Simulation summary

antimony-doped R3m InGaZnO4 with a dopant concentration of 3.1×10²¹ cm⁻³ (25% of the zinc sites), periodically doped crystal, Ga and Zn segregated by layer, neutral dopants in a Cs configuration, cell held at the pristine r2SCAN size and shape, no spin-orbit interaction by r2SCAN meta-GGA (remark: not checked against measurements; its carriers are neither clearly free nor bound) -> ratio of doped to pristine conduction band velocity where EF would lie with one electron per dopant, corrected for the array's zone folding 0.83, conduction-band unfolding weight at the nominal Fermi energy for one electron per impurity 63 %, antimony admixture in the conduction band at the level reached if each dopant gave one electron 12 %, projected weight of the undoped conduction band on the atom to be replaced, at the level one electron per dopant would reach 1.9 %
amorphous multicomponent oxide with In, Ga and Zn cations in a mole ratio of 2:1:3, metal with the most spin at an O vacancy holding one H (charge 0; with one electron trapped on metals) by LAK on r²SCAN geometries (remark: not checked against measurements; a learned potential made the glass; the isotropic part lacks core polarization; such forms are almost never the stable ones; most sites may ionize in a larger cell) -> isotropic ¹¹⁵In hyperfine coupling (mean over 4 sites where that is In) 3019 MHz, minimum ¹¹⁵In a_iso across the 4 sites where that metal is indium 1651 MHz, isotropic ¹¹⁵In HFCC (maximum over 4 sites with In as that atom) 5365 MHz, scatter (1σ) of the isotropic ¹¹⁵In hyperfine coupling (over 4 sites where that is In) 1644 MHz
methyl-terminated amorphous SiO2 with residual OH (2.8 Si-CH3 and 1.4 OH per nm²), a model of SiOCH, reaction CH3O3S* + H2 → MeSO3H + H* at a full inhibitor layer of methanesulfonic acid (bound by MeSO3H + OH* → CH3SO3* + H2O; 0.7 per nm²), 1.45 nm² slab cell, gas phase at 10 Pa by transition-state theory on r²SCAN+rVV10 (remark: this method missed its lab check on layers' densities and losses; one patch of a glass that a learned potential made; the slab may have a lower form) -> base-10 logarithm of the per-site net rate in s⁻¹ at 150 °C, assuming no competing reactions -19.7, base-10 logarithm of the per-site net rate in s⁻¹ at 250 °C, assuming no competing reactions -15.6, base-10 logarithm of the per-site net rate in s⁻¹ at 350 °C, assuming no competing reactions -12.8, base-10 logarithm of the per-site net rate in s⁻¹ at 450 °C, assuming no competing reactions -10.7
gaseous SnFI, name: fluoroiodotin by binary-encounter-Bethe (BEB) theory on Hartree-Fock orbitals with an ωB97M-V threshold (remark: not checked against measurements) -> 70 eV total electron ionisation (EI) cross-section 9.71 Å², 100 eV total electron ionisation (EI) cross-section 9.07 Å², 200 eV total electron ionisation (EI) cross-section 6.85 Å², 500 eV total electron ionisation (EI) cross-section 3.91 Å², 1000 eV total electron ionisation (EI) cross-section 2.34 Å²
amorphous InGaZnO4 of low density (5.24 g/cm³), Zn atom (neighbours O at 1.86, 2.06 and 2.08 Å; H at 1.59 Å; nearest metal In at 2.96 Å; 1.59 Å from the defect) at interstitial H (charge -1; as H on metal; nearest metals Zn at 1.6 Å, Zn at 1.7 Å, In at 3.3 Å, Zn at 3.4 Å and Zn at 3.4 Å) by r2SCAN meta-GGA (remark: not checked against measurements; a learned potential made the glass; usually not the lowest form at this charge; without the cell's charged background, about 0.2 eV higher per unit of positive charge; with the core hole its sign may differ) -> initial-state ΔBE(Zn 1s) vs. the Zn mean in the defect-free film 0.36 eV, ΔEB(Zn 1s, initial state) with respect to the same site in the defect-free cell 0.03 eV
cubic CSi in F-43m, No. 216, Hf_Si at the ISF on the (111) plane, net charge 0 e by r²SCAN (VASP) (remark: not checked against measurements) -> E_seg at the site nearest the fault plane, negative for binding -0.205 eV, minimum segregation energy among sites near the fault, negative if attractive -0.213 eV, change in the fault energy per 1% of sites (of the Si sites, estimated for a dilute random solution) -6.3 mJ/m²
bare Ir(111) surface, Cl atom (in Cl2In; bonded to In) of reacted InCl3 (split into Cl2In (on Ir) and Cl (on Ir)), at a coverage of 0.98/nm² by RPBE ΔSCF on r²SCAN+rVV10 geometries (remark: not checked against measurements; other products may be lower; a charge-transfer final state, so the main line may lie higher) -> Cl 2p3/2 XPS chemical shift referenced to Cl bonded to In in the free InCl3 molecule after addition of the adsorbate-free surface's work function -2.54 eV
sp²-hybridized amorphous BN, reaction B-N + HF → B-F + H-N of one molecule with one B-N bond, attack on the B of an BN3 unit at one 1.48 Å bond chosen for a low saddle point, leaving N shared by 3 B at 102° and 143° to that bond by r²SCAN+rVV10 (remark: barely checked against measurements; the glass is a bond-switching model; probably about 0.2 eV too low, to judge by coupled cluster on molecules; the highest of 2 saddles; the H passes by way of another atom) -> barrier height ΔE‡ relative to the infinitely separated molecule and glass -0.53 eV, ΔE‡ relative to the molecule's lowest minimum beside the bond 0.06 eV
Si40C44H60 model of a-SiC:H at 42 at% H, one Ar atom, passing through the bottleneck of one cell (ring of 12 Si and 12 C), centred 1.4 Å from the nearest atom of the undeformed glass, tightest contact Ar to H at 2.23 Å by r²SCAN+rVV10 (remark: the glass is a bond-switching model) -> hop length 4.4 angstrom, max net atomic shift over the hop (glass atoms only) 0.6 angstrom, energy barrier for that single jump from its higher-energy side at coarser settings 1.29 eV, single-jump Ea from the more stable side (coarser settings) 2.04 eV
free-standing HfO2 slab (parent phase: tetragonal P42/nmc, orientation: (110), cation layers: 6), indexed in a 3.6 × 3.6 × 5.2 Å basis, double-sided HCl adsorption, 2 per side per 26 Å² cell by one-shot HSE06 on r²SCAN+rVV10 orbitals and geometries (remark: not checked against measurements) -> energy of the uncleaved crystal above the bulk monoclinic phase (space group P21/c) 155.5 meV per cation
initially clean β-Si3N4(10-10) with 1.5 N/nm² replaced by F (3 F per N), reaction N(surface) + 3/2 F2(g) → 3 F(surface) + 1/2 N2(g), cell area 1.32 nm² by r²SCAN+rVV10 (remark: not checked against measurements; a rebuilt layer, which a real surface needn't reach) -> mean reaction energy between zero coverage and this coverage -15.38 eV
amorphous In-Ga-Zn oxide (In:Ga:Zn = 5:1:3), O atom (bonded to 1 In, 1 Ga and 2 Zn; 3.94 Å from the defect) at interstitial H (charge +1; as a hydroxyl; nearest metals Zn at 2.3 Å, In at 2.6 Å, In at 2.7 Å, In at 2.8 Å and In at 2.9 Å) by LAK on r²SCAN geometries (remark: such values missed their lab check; a learned potential made the glass; the sign means little, as η is near 1) -> NQCC C_Q for ¹⁷O -2.07 MHz
gas-phase ion-pair dissociation e⁻ + SnF3Br → SnF2Br⁺ + F⁻ + e⁻ by ωB97M-V//ωB97X-D3(BJ) (remark: not checked against measurements) -> thermodynamic energy threshold E_thr at 0 K 10.50 eV
gaseous Si5H12, name: neopentasilane by PBE0-D3(BJ)//ωB97X-D3(BJ) (remark: not checked against measurements) -> electron affinity E(optimized neutral) − E(optimized anion) 0.31 eV, vertical detachment energy (VDE) of the anion 1.50 eV
H interstitial in an amorphous In-Zn mixed oxide (In:Zn = 1:3 by moles of metal), model 4 (153 atoms/cell), Fermi level at EC, reservoir ½H2 by DD-PBE0 (remark: a learned potential made the glass; not checked against measurements) -> formation energy of the energetically most favourable site, charge +1 -0.63 eV, most-stable-site formation energy (charge -1, only hydridic H counted at -1) 0.76 eV
Ti3B4 in Immm by r2SCAN meta-GGA (remark: not checked against measurements) -> ballistic conductance per unit area across the (111) plane 0.611 ×10¹⁵ S/m², ⟨G/A⟩ in the ballistic limit, averaged over all plane normals 0.536 ×10¹⁵ S/m²
monoclinic HfO4Zr in Pc, No. 7, Si_Hf–O_i, chemically ordered alloy, most stable configuration at every charge state by DD-r²SCAN (remark: not checked against measurements) -> lowest principal elastic dipole moment at charge +2 and EF = Ev (positive sign: defect expands the lattice) 3.0 eV, intermediate principal value of the elastic dipole tensor (positive = expansive) for charge state +2, Fermi level at the VBM 12.5 eV, P1 in the +2 charge state for EF = Ev (elastic dipole principal values ordered P1 ≥ P2 ≥ P3, positive for dilatation of the crystal) 18.8 eV
amorphous In-Zn oxide (In:Zn = 1:1), O atom (bonded to 4 In at 2.13 to 2.43 Å), defect-free, quenched sample 4 by LAK on r²SCAN geometries (remark: such values missed their lab check; a learned potential made the glass) -> NQCC C_Q for ¹⁷O -2.40 MHz
cubic C in Fd-3m, No. 227, Mg_C center, ground-state configuration in each charge state by DD-r²SCAN -> lowest principal elastic dipole moment at charge -1 and EF = Ev (positive sign: defect expands the lattice) 26.5 eV, intermediate principal value of the elastic dipole tensor (positive = expansive) for charge state -1, Fermi level at the VBM 34.6 eV, P1 in the -1 charge state for EF = Ev (elastic dipole principal values ordered P1 ≥ P2 ≥ P3, positive for dilatation of the crystal) 34.6 eV
Si-terminated bare CoSi2(111) surface (outermost trilayer Si-Co-Si), C atom (bonded to O and Co, and to Co of the surface) of intact adsorbed CoCp(CO)2, at a coverage of 0.91/nm² by r²SCAN ΔSCF on r²SCAN+rVV10 geometries (remark: not checked against measurements; partly dissociated, with a bond stretched by over 18%) -> XPS chemical shift of C 1s from C bonded to O and Co in gas-phase cyclopentadienylcobalt dicarbonyl, with the work function of the surface before adsorption added -1.78 eV, initial-state part of the C 1s shift (relative to C bonded to O and Co in gaseous CoCp(CO)2, after adding the adsorbate-free surface's work function) 1.18 eV, final-state (screening) part of the C 1s shift (relative to C bonded to O and Co in gaseous CoCp(CO)2, after adding the adsorbate-free surface's work function) -2.96 eV
H-terminated Si(110), reaction SiH3(g) + H* → SiH4(g) (abstraction by a radical) at a surface Si atom, surface supercell of 1.25 nm² by HSE06-D3(BJ)//r²SCAN+rVV10 with a CCSD(T) cluster correction (remark: not checked against measurements; the surface has already gained unpaired spins) -> reactant adsorption energy (negative if bound) -0.10 eV
gaseous SnH2(NiPr2), name: (diisopropylamido)dihydridotin by ωB97M-V//ωB97X-D3(BJ) (remark: not checked against measurements) -> adiabatic IE 6.37 eV
alpha-Al2O3 in R-3c, No. 167, As_Al center, net charge -2 e by r2SCAN meta-GGA (remark: such values missed their lab check, which had only other elements) -> initial-state Al 2p core-level shift ΔEB with respect to the perfect crystal for the atom at 2.7 Å from the defect centre -0.37 eV, Al 2p BE(defective) − BE(pristine), initial state only, 2-atom mean for the lower-valued of 2 kinds of site at 3.0 Å from the defect centre -0.78 eV, initial-state Al 2p core-level binding energy shift relative to the pristine crystal, averaged over 3 atoms at 3.0 Å from the defect center (higher value of 2 inequivalent site types at that distance) -0.60 eV, initial-state Al 2p core-level shift ΔEB with respect to the perfect crystal for the atom at 3.3 Å from the defect centre -1.29 eV, initial-state Al 2p core-level shift ΔEB with respect to the perfect crystal for the atom at 4.1 Å from the defect centre -0.95 eV
electron-attachment-induced cleavage of vapor-phase WO2H2 into neutral W(O)H2 and the atomic oxygen anion by CCSD(T)//ωB97X-D3(BJ) (remark: not checked against measurements; some of this molecule's thresholds have a large triples correction) -> thermodynamic energy threshold E_thr at 0 K 6.13 eV